Formula	Space group	System	Functional	Result
cubic zirconium tungstate	P213, cubic	-	DFT-r2SCAN	occupation n_4d per Zr atom 1.6; Zr 4d-band center vs. VBM (occupied states) -3.28 eV; occupation n_5d per W atom 3.1; W 5d-band center vs. VBM (occupied states) -3.63 eV; occupation n_2p per O atom 4.8; O 2p-band center vs. VBM (occupied states) -2.07 eV
NaErCl4	P2/c	-	r2SCAN+rVV10	volume 26.2 A^3/atom
GdPoAt	Pmmn	155Gd Mössbauer spectrum	r2SCAN+rVV10	Gd IS (vs. SmPd3 source) 0.54 mm/s; Mössbauer quadrupole coupling of gadolinium 1.80 mm/s; gadolinium electric field gradient (V_zz) 4.08 ×10²¹ V/m²; η_Q(Gd) 0.22
intermetallic ZrNbSn	I4/mmm, tetragonal	119Sn Mössbauer spectrum	DFT-r2SCAN	Sn Mössbauer shift δ (w.r.t. CaSnO3 or SnO2) 1.66 mm/s; Sn Mössbauer ΔE_Q 0.27 mm/s; tin electric field gradient (V_zz) -3.22 ×10²¹ V/m²; η_Q(Sn) 0.00